GePbMg₂O₄ [Pmm2] by rev-vdW-DF2 (remark: doubtful: the gap is so narrow that the bands may be inverted) => m_e* 0.36 m_0
Hf₂Sn₃S₆Se₄ [P3m1], at 1 gigapascals by rev-vdW-DF2 => m_e* 0.52 m_0
ZrPtS₄ [P2/m], uniaxially strained by +1% along [001], zero transverse strain by rSCAN => m_e* 0.45 m_0
Mg₂Y₂MnS₆ [C2/m], lattice parameters set to Mg₂Sc₂MnS₆ values by r2SCAN => m_e* 0.44 m_0
La2CI2 [P-3m1] by LDA (remark: doubtful: the gap is so narrow that the bands may be inverted) => m_e* 0.49 m_0
C₆H₁₈Cr₂N₁₂ [R3̄] by optB86b-vdW (remark: doubtful) => m_e* 5.56 m_0
ordered Mg₀.₈Cd₀.₂Se₀.₄Te₀.₆ [R3m] by HSE06 => m_e* 0.20 m_0
ordered NaGaSe₀.₅Te₁.₅ [Fmm2], (010) biaxial strain, ε = +1.2% by PBEsol => m_e* 0.24 m_0
Ca₄BiS₂Cl [I4/mmm] by WC (remark: doubtful) => m_e* 0.40 m_0
ordered Mo₀.₂₅W₀.₇₅Te₂ [Imm2], (010) plane strained biaxially by +2%, remaining dimensions unchanged by LAK => m_e* 0.55 m_0
TeAsBr [P3m1], lattice parameters set to TeAsI values by rev-vdW-DF2 (remark: doubtful: two programs disagree under rev-vdW-DF2) => m_e* 0.21 m_0
NbSeSH [R3m] by AM05 => m_e* 0.67 m_0
Sc₃Ga₂Al₃P₈ [Cmm2], (001) biaxial strain, ε = +0.8% by PBEsol => m_e* 0.35 m_0
ordered ZnSnP₁.₅Sb₀.₅ [C2] by r2SCAN => m_e* 0.07 m_0
Rb2K2AgAuAs2 [Pm] by PBEsol => m_e* 0.36 m_0
PbHgSSe [P3m1] by HSE06 => m_e* 0.19 m_0
BiFeO₃ [P4mm] by r2SCAN+rVV10 => m_e* 1.75 m_0
LaSF [P4/nmm], (001) biaxial strain, ε = +1% by mBJ => m_e* 0.76 m_0
Ca₂BiInS₅ [Cmc2₁], at 6 gigapascals by N12 => m_e* 0.31 m_0
ordered Cs₂KSb₀.₅P₀.₅ [P6̄m2], uniaxially strained by -1% along [0001] by HSE06 => m_e* 0.20 m_0
PdGeS2Se [C2/m], -0.75% biaxial strain in the (010) plane by revTPSS => m_e* 0.38 m_0
Na₂LiCu₃C₆ [R32], lattice parameters set to Na₂LiAu₃C₆ values by r2SCAN => m_e* 0.45 m_0
CsTaAs₂O₈ [C2/m], (010) plane strained biaxially by +1%, remaining dimensions unchanged by PBEsol => m_e* 0.97 m_0
LiCa2AgCl6 [R3], +1% biaxial strain in the (0001) plane by optPBE-vdW => m_e* 0.55 m_0
NaHf₂N₃ [P3̄m1] by r2SCAN => m_e* 0.65 m_0
GeH3Cl [Cmc21], at 1 GPa by MS0 => m_e* 0.56 m_0
ScSiTe₃ [P3̄1m] by r2SCAN+D3(BJ)+SOC => m_e* 0.52 m_0
ordered Mg₀.₂₅Cd₀.₇₅Se₀.₇₅Te₀.₂₅ [Amm2], lattice parameters set to MgZn₃Se₃Te values by HSE06 (remark: doubtful: a control may not isolate what it is meant to, or may not be quite as described) => m_e* 0.16 m_0
ZrNAt [Pmmn] by HSE06+D3(BJ) => m_e* 0.41 m_0
MnTiBr₆ [R3̄] by TASK (remark: doubtful) => m_e* 1.61 m_0
monoclinic benzene (C₆H₆) [P2₁/c] by PBEsol+D3(BJ) => m_e* 1.56 m_0
C₂N₄O₄S₃ [C2/c], (001) biaxial strain, ε = -2% by LDA => m_e* 3.04 m_0